| formula | system | theory | remark | result |
|---|---|---|---|---|
| a-InGaZnO (In:Ga:Zn = 3:2:1) | In atom (bonded to 6 O; 3.19 Å from the defect) at an O vacancy holding one H (charge +1; as H on metal; the missing O was bonded to 1 Ga and 3 Zn; nearest metals Ga at 1.8 Å, Zn at 2.1 Å, Zn at 2.4 Å, Zn at 2.5 Å and In at 3.2 Å) | LAK on r2SCAN geometries | such values missed their lab check, which had only other elements; a learned potential made the glass | C_Q(¹¹⁵In) 255 MHz |
| amorphous ternary oxide containing indium and zinc in a mole ratio of 1 to 3 | In atom (bonded to 5 O; 2.69 Å from the defect) (the lower in coupling of 2 such) at interstitial H (charge +1; as a hydroxyl; nearest metals Zn at 2.4 Å, Zn at 2.5 Å, In at 2.6 Å, In at 2.7 Å and In at 2.7 Å) | HSE06 on r2SCAN geometries | such values missed their lab check, which had only other elements; a learned potential made the glass; the sign means little, as η is near 1 | C_Q(¹¹⁵In) -193 MHz |
| amorphous InGaZnO4 (cooled at 3 K/ps) | In atom (bonded to 4 O; to 5 O without the defect; 2.29 Å from the defect) at an O vacancy (charge 0; the missing O was bonded to 2 In and 1 Ga; nearest metals In at 1.4 Å, In at 2.3 Å, Ga at 2.4 Å, In at 3.1 Å and Zn at 3.2 Å) | LAK on r2SCAN geometries | such values missed their lab check, which had only other elements; a learned potential made the glass | C_Q(¹¹⁵In) -183 MHz |
| a-InGaZnO (In:Ga:Zn = 1:4:1) | In atom (bonded to 5 O; 3.83 Å from the defect) at interstitial H (charge -1; as a hydroxyl; nearest metals Ga at 2.4 Å, Ga at 2.5 Å, In at 2.5 Å, Ga at 3.3 Å and Ga at 3.5 Å) | LAK on r2SCAN geometries | such values missed their lab check, which had only other elements; a learned potential made the glass; the structure isn't a minimum in HSE06; metals trap two of the electrons, and in HSE06 such forms are almost never as stable as charge +1; includes a lasting rearrangement of the glass | C_Q(¹¹⁵In) 173 MHz |
| amorphous In-Ga oxide (In:Ga = 2:1) | In atom (bonded to 7 O at 2.06 to 2.55 Å), defect-free, quenched sample 8 | HSE06 on r2SCAN geometries | such values missed their lab check, which had only other elements; a learned potential made the glass; the sign means little, as η is near 1 | C_Q(¹¹⁵In) 184 MHz |
| amorphous In2O3 | In atom (bonded to 5 O; 3.02 Å from the defect) at an O vacancy (charge +2; the missing O was bonded to 4 In; nearest metals In at 2.1 Å, In at 2.1 Å, In at 2.6 Å, In at 3.0 Å and In at 3.5 Å) | LAK on r2SCAN geometries | such values missed their lab check, which had only other elements; a learned potential made the glass | C_Q(¹¹⁵In) -367 MHz |
| a-InGaZnO (In:Ga:Zn = 2:1:3) | In atom (bonded to 5 O; 2.77 Å from the defect) at interstitial H (charge +1; as a hydroxyl; nearest metals In at 2.5 Å, In at 2.7 Å, In at 2.8 Å, Zn at 2.9 Å and Zn at 3.1 Å) | LAK on r2SCAN geometries | such values missed their lab check, which had only other elements; a learned potential made the glass | C_Q(¹¹⁵In) 239 MHz |
| amorphous ternary oxide containing indium and zinc in a mole ratio of 5 to 1 | In atom (bonded to 6 O; to 5 O without the defect; 2.87 Å from the defect) at an O vacancy holding one H (charge +1; as H on metal; the missing O was bonded to 4 In; nearest metals In at 2.0 Å, In at 2.3 Å, In at 2.5 Å, In at 2.9 Å and Zn at 3.4 Å) | LAK on r2SCAN geometries | such values missed their lab check, which had only other elements; a learned potential made the glass | C_Q(¹¹⁵In) -287 MHz |
| a-InGaZnO (In:Ga:Zn = 4:2:3) | In atom (bonded to 6 O; 3.94 Å from the defect) at an O vacancy with one H 3.5 Å away (charge -1; as H on metal; the missing O was bonded to 3 In and 1 Zn; the metals nearest to the vacant site are In at 1.9 Å, In at 2.2 Å, In at 2.2 Å, In at 2.4 Å and Zn at 2.9 Å) | HSE06 on r2SCAN geometries | such values missed their lab check, which had only other elements; a learned potential made the glass; it may ionize in a larger cell; metals trap two of the electrons, and in HSE06 such forms are almost never as stable as charge +1 | C_Q(¹¹⁵In) -228 MHz |
| a-InGaZnO (In:Ga:Zn = 4:1:1) | In atom (bonded to 6 O at 2.17 to 2.26 Å), undefected host, quenched structure no. 5 | HSE06 on r2SCAN geometries | such values missed their lab check, which had only other elements; a learned potential made the glass | C_Q(¹¹⁵In) 84 MHz |
| amorphous ternary oxide containing indium and zinc in a mole ratio of 2 to 1 | In atom (with a share of the trapped electrons; neighbours O at 2.08, 2.25, 2.36 and 2.49 Å; nearest metal Zn at 2.76 Å; 1.8 Å from the defect) at an O vacancy with one H 4.4 Å away (charge -1; as H on metal; the missing O was bonded to 2 In and 2 Zn; the metals nearest to the vacant site are In at 1.8 Å, In at 2.0 Å, Zn at 2.2 Å, Zn at 3.2 Å and In at 3.5 Å) | r2SCAN | such values missed their lab check, which had only other elements; a learned potential made the glass; the structure isn't a minimum in HSE06; it may ionize in a larger cell; metals trap two of the electrons, and in HSE06 such forms are almost never as stable as charge +1 | C_Q(¹¹⁵In) -255 MHz; quadrupolar asymmetry parameter ηQ 0.62 |
| amorphous In-Ga-Zn oxide (In:Ga:Zn = 10:1:1) | In atom (bonded to 5 O at 2.05 to 2.22 Å), defect-free, quenched sample 5 | r2SCAN | such values missed their lab check, which had only other elements; a learned potential made the glass | C_Q(¹¹⁵In) 139 MHz; quadrupolar asymmetry parameter ηQ 0.40 |
| amorphous ternary oxide containing indium and zinc in a mole ratio of 1 to 1 | In atom (bonded to 5 O; 3.91 Å from the defect) at an O vacancy with one H 2.0 Å away (charge -1; as H on metal; the missing O was bonded to 1 In and 3 Zn; the metals nearest to the vacant site are In at 1.6 Å, Zn at 1.9 Å, Zn at 2.1 Å, Zn at 2.6 Å and Zn at 3.3 Å) | LAK on r2SCAN geometries | such values missed their lab check, which had only other elements; a learned potential made the glass; it may ionize in a larger cell; metals trap two of the electrons, and in HSE06 such forms are almost never as stable as charge +1 | C_Q(¹¹⁵In) -240 MHz |
| amorphous ternary oxide containing indium and gallium in a mole ratio of 1 to 5 | In atom (bonded to 5 O; 3.61 Å from the defect) at an O vacancy holding one H (charge -1; as H on metal; the missing O was bonded to 3 Ga; nearest metals Ga at 2.0 Å, Ga at 2.2 Å, Ga at 2.2 Å, Ga at 3.4 Å and In at 3.5 Å) | r2SCAN | such values missed their lab check, which had only other elements; a learned potential made the glass; it may ionize in a larger cell; metals trap two of the electrons, and in HSE06 such forms are almost never as stable as charge +1 | C_Q(¹¹⁵In) -289 MHz; quadrupolar asymmetry parameter ηQ 0.73 |
| amorphous In-Zn oxide (In:Zn = 1:5) | In atom (bonded to 5 O; 3.45 Å from the defect) at an O vacancy (charge +2; the missing O was bonded to 1 In and 3 Zn; nearest metals Zn at 2.2 Å, In at 2.3 Å, Zn at 2.3 Å, Zn at 2.5 Å and Zn at 3.3 Å) | HSE06 on r2SCAN geometries | such values missed their lab check, which had only other elements; a learned potential made the glass | C_Q(¹¹⁵In) 196 MHz |
| a-InGaZnO (In:Ga:Zn = 1:1:2) | In atom (bonded to 6 O; 2.70 Å from the defect) at interstitial H (charge +1; as a hydroxyl; nearest metals Zn at 2.5 Å, Zn at 2.5 Å, In at 2.7 Å, In at 2.7 Å and In at 2.7 Å) | HSE06 on r2SCAN geometries | such values missed their lab check, which had only other elements; a learned potential made the glass; includes a lasting rearrangement of the glass; the sign means little, as η is near 1 | C_Q(¹¹⁵In) 151 MHz |